At the rev-vdW-DF2 level, CHOH on the Al/Co-terminated (110) surface of CoAl (remark: some starts fell apart, so it may be short-lived) shows a total net Bader charge summed over the adsorbate atoms of -0.79 e, a work function change upon adsorption at one adsorbate per 0.91 nm² of -0.41 eV and a highest harmonic wavenumber of the adsorbate of 3530 cm⁻¹.
At the r2SCAN+rVV10 level, Ti(OtBu)4 adsorbed on hydroxylated α-Al2O3(0001), with 15.3 bridging OH per nm² (coverage 0.73 per nm², intact) shows a q_ads (Bader, net) of 0.00 e and a vacuum energy level shift on adsorption of -0.18 eV.